DFT results

When Mg2Pd2In3 (C2/m) is calculated with SevenNet-l3i5 (machine-learned potential), the heat of formation is -0.43 eV/atom.
When the neutral point defect V_Ru in tetragonal Al5RuTaTi (P4/mmm, tetragonal) (32-atom supercell, referenced to the pure elements) is calculated with DFT (PBEsol), the energy of formation is 1.26 eV.
When the neutral point defect H_i in hexagonal NbMo2VSe8 (P-6m2, hexagonal) (calculated in a cell of 36 atoms) is calculated with HSE06 hybrid DFT, the density of states within about 0.4 eV of the Fermi energy is 0.201 states/eV per atom, the spin polarization ratio near the Fermi energy is 9.38 %, the net spin magnetic moment per cell is 1.998 μ_B and the maximum site-projected spin moment is 0.854 μ_B.
We ran DFT-LDA on a 2D sheet of trigonal SrH2S2 (P-3m1, trigonal) (layer number N = 1) and found that its cleavage energy Ecl is 0.33 J/m².
When cubic AlNiRhMn (F-43m, cubic) is calculated with r2SCAN meta-GGA (remark: doubtful: it includes the strain energy of another functional's geometry), the heat of formation is -0.69 eV/atom.
When the rhombohedral Sn2Ir3Ti2(11-20) surface (R3m, rhombohedral) (slab thickness = 4.4 Å) is calculated with PET-OMat-S (machine-learned potential), the E_surf is 1.31 J/m².
When a neutral As-on-P antisite (site 1 of 2) in Al3BP2As2 (R3m) (32-atom cell) is calculated with r2SCAN meta-GGA, the average displacement of first-nearest-neighbor atoms away from the defect site is 0.050 angstrom and the largest host-atom relaxation distance is 0.060 angstrom.
We ran HSE06 hybrid DFT on hexagonal mercury (P63/mmc, hexagonal) and found that its calculated energy of the lowest unoccupied state relative to the highest occupied state is 0.000 eV.
We ran DFT (PBEsol) on the neutral point defect Sn_Zn in orthorhombic zinc metastannate (Pnc2, orthorhombic) (40-atom supercell, referenced to the pure elements) (remark: doubtful) and found that its energy of formation is 1.28 eV.
We ran DFT-LDA on HfTe2Cl2 (C2/m) and found that its density of states within about 0.4 eV of the Fermi energy is 0.189 states/eV per atom.
We ran r2SCAN meta-GGA on tetragonal Pd4Cr (I4/m, tetragonal) (remark: not the ground state) and found that its bulk elastic modulus is 169 GPa.
We ran DFT (PBEsol) on a 2D sheet of TeSe2 and found that its valence band maximum below the vacuum level is 5.30 eV.